Simulation summary

NiNb2HfSi4 [Pm, No. 6] by MACE-MPA-0 (machine-learned potential) → V/N 15.0 A^3/atom
RhNaF6 [R-3, No. 148], +1% equibiaxial strain in (0001) by SevenNet-l3i5 (machine-learned potential) → V/N 15.8 A^3/atom
AgC2N3 [Pnma], -1.5% biaxial strain in the (001) plane by Hartree-Fock → theoretical band gap 12.05 eV
FeNi5 [Pmmm], +3.38% shear strain between [001] and [010] by PBEsol → average nearest-neighbor distance 2.427 Å, minimum first-shell coordination distance d_min of Fe 2.432 Å, longest Fe–neighbour distance in the first coordination sphere 2.491 Å